When Si: the Si(001) surface with 2 P and 2 H added, structure 0d8880 is calculated with DFT (r2SCAN), the ΔE vs. initial structure is -3.49 eV.